{"formula": "cubic-derived (Fm-3m) ZrO2 (100) film with 2 layers of metal ions and vacuum on both sides", "case": "uncovered surfaces, symmetry kept fixed", "xc": "r2SCAN+rVV10", "remark": "not checked against measurements; keeps its phase only while its symmetry is held", "layer-resolved ECoN averaged over both slab faces, cation layer 1 from the surface": 5.9}
{"formula": "isolated slab with 5 metal-atom layers built from bulk ferroelectric Pca21 Hf0.5Zr0.5O2 in the (111) orientation", "case": "polar axis c, Hf and Zr in alternate planes, with 1 × (O replaced by N on the positive face and O replaced by F on the negative face) per 45 Å² cell", "xc": "r2SCAN+rVV10", "remark": "not checked against measurements", "effective coordination number CN_eff for cation plane 1, starting from the surface with positive polarization charge": 5.6, "effective coordination number CN_eff for cation plane 2, starting from the surface with positive polarization charge": 6.8, "effective coordination number CN_eff for cation plane 3, starting from the surface with positive polarization charge": 6.8, "effective coordination number CN_eff for cation plane 4, starting from the surface with positive polarization charge": 6.8, "effective coordination number CN_eff for cation plane 5, starting from the surface with positive polarization charge": 5.9}
{"formula": "isolated slab with 12 metal-atom layers built from bulk ferroelectric Pca21 HfO2 in the (011) orientation", "case": "1 O²⁻ relocated to the positive face from the negative face for every 74 Å², 1 by 2 surface cell, polar direction parallel to c", "xc": "r2SCAN+rVV10", "remark": "not checked against measurements", "effective coordination number CN_eff for cation plane 1, starting from the surface with positive polarization charge": 5.2, "effective coordination number CN_eff for cation plane 2, starting from the surface with positive polarization charge": 6.8, "effective coordination number CN_eff for cation plane 3, starting from the surface with positive polarization charge": 6.9, "effective coordination number CN_eff for cation plane 4, starting from the surface with positive polarization charge": 6.8, "effective coordination number CN_eff for cation plane 5, starting from the surface with positive polarization charge": 6.8, "effective coordination number CN_eff for cation plane 6, starting from the surface with positive polarization charge": 6.8}